Calculated properties

| crystal | space group | system | method | remark | result |
|---|---|---|---|---|---|
| Ge$_2$SbGaTe$_5$ | P3m1 | ordering with P3m1 symmetry, 10% of pairs unlike | PET-OMat-S (machine-learned potential) | doubtful: it includes the strain energy of another functional's geometry | energy relative to the P3m1 order with 20% unlike pairs 17.61 meV/atom |
| Ba$_2$Mn$_2$Sb$_2$O | P6$_3$/mmc | +2% (0001) biaxial strain | AM05 | - | magnetic moment 1.4 μB/atom |
| ordered WGe$_{0.5}$Si$_{1.5}$ | Cmmm | - | PBEsol | - | formation energy -0.3 eV/atom |
| NbNiSi$_4$ | F222 | - | optB88-vdW | - | density of states within about 0.2 eV of the Fermi level 0.741 states/eV per atom |
| Co$_6$PtNi | P-6m2 | - | SevenNet-l3i5 (machine-learned potential) | - | volume 12 Å³/atom |
| TiSiC$_2$ | R3m | - | rev-vdW-DF2 | - | hole mass (harmonic mean over directions) 1.415 m_e |
| beta-Y2Si2O7 | C2/m | +1.5% biaxial strain in the (100) plane, other dimensions held | HSE06@PBE | - | calculated smallest direct gap 6.595 eV |
| KZnP | P6$_3$/mmc | +2% (0001) biaxial strain | PBE+D4 | - | energy relative to the unstrained cell 8.244 meV/atom; mean in-plane stress, positive in tension 2.646 GPa |
| HfVO4 | I41md | - | PBE | - | density 7.119 g/cm³; mean distance to the nearest neighbour 1.951 Å; lattice constant a 6.682 Å; lattice constant c 6.131 Å; mean distance from the V site to its 6 nearest neighbours 1.963 Å |
| Ca$_2$HfMnBi$_4$ | P-4m2 | -0.75% (001) biaxial strain | PBEsol | - | density of states within about 0.2 eV of the Fermi level 0.501 states/eV per atom; spin polarisation near the Fermi level -58.05 %; largest spin moment on one atom 3.354 μB; energy relative to the unstrained cell 0.966 meV/atom; mean in-plane stress, positive in tension -0.754 GPa |
| ordered Mg$_{0.25}$Cd$_{0.25}$Zn$_{0.5}$O | Pm | +1.6% biaxial strain parallel to (001), zero out-of-plane strain | LDA | - | hole mass (harmonic mean over directions) 0.403 m_e |
| 1T'-TaTe2 | C2/m | - | LDA | doubtful: it includes the strain energy of another functional's geometry | formation energy -0.4 eV/atom |